We ran LDA on Ca2CdO3 in C2/m and found that its calculated band gap Eg is 2.31 eV.

When Cu3Se2 in R32 (+1.2% biaxial strain parallel to (0001)) is calculated with r2SCAN, the calculated band gap Eg is 0.00 eV.

When PtInGa in P4/nmm is calculated with r2SCAN-L, the calculated band gap Eg is 0.00 eV.

We ran HSE06 on Y3Sc3Al2N8 in R3m and found that its calculated band gap Eg is 1.06 eV.

We ran HSE06 on Mn5S6 in P-31c (remark: not the ground state) and found that its calculated band gap Eg is 0.00 eV.

We ran N12-SX on In2AlP2As in I4/mmm and found that its calculated band gap Eg is 0.00 eV.

When Fe2Pt3Pd7 in C2/m is calculated with PBEsol, the calculated band gap Eg is 0.00 eV.

We ran r2SCAN+D3(BJ) on C8H6Se2 in P2_1/c (at 4 GPa) and found that its calculated band gap Eg is 2.19 eV.

When LaAuSe2 in Pnnm (with the lattice vectors of LaAuS2) is calculated with r2SCAN, the calculated band gap Eg is 1.56 eV.

We ran HSE06 on La3NbO7 in Pnma (+2.4% biaxial strain parallel to (100)) and found that its calculated band gap Eg is 4.53 eV. Experiment gives unstrained La3NbO7 (phase not stated) a band gap of 3.9 eV (powder).

When TiAlO3 in R3m is calculated with r2SCAN, the calculated band gap Eg is 0.72 eV.

We ran rVV10 on C4H5N3Se in P-1 (at 3 GPa) and found that its calculated band gap Eg is 2.81 eV.

We ran HSE06 on MoRu6Co3 in P3m1 (under biaxial strain of +3% in the (10-10) plane, other dimensions fixed) and found that its calculated band gap Eg is 0.00 eV.

We ran DD-RSH-CAM on tetragonal KNbO3 (+2% biaxial strain parallel to (110)) and found that its calculated band gap Eg is 3.80 eV.

We ran r2SCANh on Zr2TiPtS8 in P2/m (+1.2% [010] uniaxial strain) and found that its calculated band gap Eg is 1.24 eV.

We ran HSE06 on V3Se in I-42m (+4.5% [001] uniaxial strain) and found that its calculated band gap Eg is 0.00 eV.